DFT results

| formula | symmetry | system | method | remark | result |
|---|---|---|---|---|---|
| WSnO4 | Pnna | +0.75% biaxial strain in the (100) plane | PET-OMAD-S (machine-learned potential) | - | E(ε) − E(0) 0.746 meV atom⁻¹; average in-plane stress (σxx + σyy)/2 (tensile > 0) 1.209 GPa |
| cubic dicalcium stannide | - | -2% uniaxial deformation along [001] | TM | - | E(ε) − E(0) 3.499 meV atom⁻¹; longitudinal stress in uniaxial tension (+) or compression (−) -1.320 GPa |
| MgZn2O3 | I-4m2, no. 119 | (110) plane strained biaxially by -0.75% | PET-MAD-S 1.6 (machine-learned potential) | - | E(ε) − E(0) 0.418 meV atom⁻¹; average in-plane stress (σxx + σyy)/2 (tensile > 0) -0.773 GPa |
| ordered Mg0.75Hg0.25S | P-43m, no. 215 | biaxially strained by +3% in the (110) plane, cell otherwise fixed | MACE-MPA-0 (machine-learned potential) | - | E(ε) − E(0) 15.84 meV atom⁻¹; average in-plane stress (σxx + σyy)/2 (tensile > 0) 3.294 GPa |
| ordered Zn0.2Cd0.8S0.2Se0.8 | Imm2, no. 44 | sheared by +4.5% between the [100] and [010] axes | MACE-MPA-0 (machine-learned potential) | - | E(ε) − E(0) 1.477 meV atom⁻¹; shear component of the stress tensor 0.372 GPa |
| ordered Cd0.25Zn0.75Se0.75Te0.25 | Pmm2, no. 25 | -1.2% uniaxial deformation along [010] | r²SCAN | - | E(ε) − E(0) 0.789 meV atom⁻¹; longitudinal stress in uniaxial tension (+) or compression (−) -0.827 GPa |
| ordered Ge0.25Si0.75 | I-42d, no. 122 | [100] axis strained by +3%, remaining dimensions unchanged | LDA | - | E(ε) − E(0) 8.453 meV atom⁻¹; longitudinal stress in uniaxial tension (+) or compression (−) 4.433 GPa |
| ordered AuIn0.5Al0.5SSe | C2, no. 5 | (010) plane strained biaxially by -1% | SevenNet-l3i5 (machine-learned potential) | - | E(ε) − E(0) 1.010 meV atom⁻¹; average in-plane stress (σxx + σyy)/2 (tensile > 0) -0.638 GPa |
| ordered Mg0.4Cd0.6Te | I-4m2, no. 119 | +0.8% uniaxial deformation along [100] | WC | - | E(ε) − E(0) 0.246 meV atom⁻¹; longitudinal stress in uniaxial tension (+) or compression (−) 0.290 GPa |
| sinoite (disilicon dinitride oxide) | - | sheared by +2.25% between the [001] and [100] axes | MS-PBEl | - | E(ε) − E(0) 1.209 meV atom⁻¹; shear component of the stress tensor 1.389 GPa |
| Y2ScInN4 | Cmmm | +1.2% biaxial strain in the (001) plane | r²SCAN | - | E(ε) − E(0) 4.630 meV atom⁻¹; average in-plane stress (σxx + σyy)/2 (tensile > 0) 4.523 GPa |
| Ba2BeN2 | I4/mmm | +0.75% uniaxial strain along [100] | PBEsol+D3(BJ) | - | E(ε) − E(0) 0.298 meV atom⁻¹; longitudinal stress in uniaxial tension (+) or compression (−) 0.665 GPa |
| TaMo3 | Immm | +4.5% shear strain between [010] and [001] | EAM (force field) | - | E(ε) − E(0) 11.25 meV atom⁻¹; shear component of the stress tensor 4.897 GPa |
| α-sodium cobalt oxide | - | (0001) plane strained biaxially by +2% | PET-MAD-S 1.6+D3(BJ) (machine-learned potential) | - | E(ε) − E(0) 8.601 meV atom⁻¹; average in-plane stress (σxx + σyy)/2 (tensile > 0) 7.344 GPa |
| Mg2C3 (magnesium sesquicarbide) | C2/m, no. 12 | biaxially strained by +3% in the (100) plane, cell otherwise fixed | r2SCAN+rVV10 | - | E(ε) − E(0) 13.45 meV atom⁻¹; average in-plane stress (σxx + σyy)/2 (tensile > 0) 6.449 GPa |
| luzonite Cu3AsS4 | - | +3% uniaxial deformation along [100] | HSE06 | - | E(ε) − E(0) 2.982 meV atom⁻¹; longitudinal stress in uniaxial tension (+) or compression (−) 1.761 GPa |
| L21 Co2MnGa | - | [111] axis strained by +4.5%, remaining dimensions unchanged | HSE06 | doubtful | E(ε) − E(0) 18.16 meV atom⁻¹; longitudinal stress in uniaxial tension (+) or compression (−) 8.648 GPa |
| SnGe2 | P-3m1, no. 164 | (0001) plane strained biaxially by +1% | GFN1-xTB (tight binding) | - | E(ε) − E(0) 1.766 meV atom⁻¹; average in-plane stress (σxx + σyy)/2 (tensile > 0) 1.033 GPa |
| Ca2Pt5AuAl4 | Cmmm, no. 65 | -0.75% uniaxial deformation along [001] | GGA-PBEsol | - | E(ε) − E(0) 0.718 meV atom⁻¹; longitudinal stress in uniaxial tension (+) or compression (−) -1.766 GPa |
| Sc2O2Se | P-3m1, no. 164 | [0001] axis strained by -3%, remaining dimensions unchanged | r²SCAN | - | E(ε) − E(0) 10.73 meV atom⁻¹; longitudinal stress in uniaxial tension (+) or compression (−) -7.881 GPa |
| AgSeO3 | P21/m | +4.5% biaxial strain in the (001) plane, other dimensions held | r2SCAN+D4 | - | E(ε) − E(0) 24.43 meV atom⁻¹; average in-plane stress (σxx + σyy)/2 (tensile > 0) 6.175 GPa |
| YInAl2N4 | I-4, no. 82 | (001) plane strained biaxially by +3% | GGA-PBEsol | - | E(ε) − E(0) 6.856 meV atom⁻¹; average in-plane stress (σxx + σyy)/2 (tensile > 0) 2.486 GPa |
| BiSbOS2 | P4/nmm, no. 129 | (001) plane strained biaxially by +3% | rVV10 | - | E(ε) − E(0) 19.62 meV atom⁻¹; average in-plane stress (σxx + σyy)/2 (tensile > 0) 4.545 GPa |
| Be5Pt | F-43m | -2.4% biaxial strain in the (001) plane | MS2 | - | E(ε) − E(0) 15.69 meV atom⁻¹; average in-plane stress (σxx + σyy)/2 (tensile > 0) -12.04 GPa |
| rutile stannic oxide | P4_2/mnm, no. 136 | [110] axis strained by +1.6%, remaining dimensions unchanged | BEEF-vdW | - | E(ε) − E(0) 3.095 meV atom⁻¹; longitudinal stress in uniaxial tension (+) or compression (−) 5.180 GPa |
| SrHfO3 | Cmcm | -1.5% biaxial strain in the (010) plane | r²SCAN | - | E(ε) − E(0) 5.097 meV atom⁻¹; average in-plane stress (σxx + σyy)/2 (tensile > 0) -3.885 GPa |
| ordered Cd0.75Hg0.25S0.5Se0.5 | R3m, no. 160 | biaxially strained by +3% in the (10-10) plane, cell otherwise fixed | optB88-vdW | - | E(ε) − E(0) 16.53 meV atom⁻¹; average in-plane stress (σxx + σyy)/2 (tensile > 0) 2.898 GPa |
| Ca3SeC3 | P-6m2, no. 187 | -1.5% uniaxial deformation along [0001] | GGA-PBEsol | - | E(ε) − E(0) 2.024 meV atom⁻¹; longitudinal stress in uniaxial tension (+) or compression (−) -1.905 GPa |
| RbCsMgBrCl3 | I4mm, no. 107 | (001) plane strained biaxially by +2% | PET-OMAD-S (machine-learned potential) | - | E(ε) − E(0) 3.261 meV atom⁻¹; average in-plane stress (σxx + σyy)/2 (tensile > 0) 0.816 GPa |
| ordered In0.5Al0.5P0.75Sb0.25 | R3m, no. 160 | (11-20) plane strained biaxially by +1% | r2SCAN+SOC | - | E(ε) − E(0) 2.197 meV atom⁻¹; average in-plane stress (σxx + σyy)/2 (tensile > 0) 1.385 GPa |
| Ga2NP | R3m | +3% biaxial strain in the (0001) plane, other dimensions held | HSE06 | - | E(ε) − E(0) 23.79 meV atom⁻¹; average in-plane stress (σxx + σyy)/2 (tensile > 0) 7.296 GPa |
| ordered Sn0.4Ge0.6S0.4Se0.6 | R3m, no. 160 | [0001] axis strained by -2.25%, remaining dimensions unchanged | r2SCAN+rVV10 | - | E(ε) − E(0) 1.411 meV atom⁻¹; longitudinal stress in uniaxial tension (+) or compression (−) -0.920 GPa |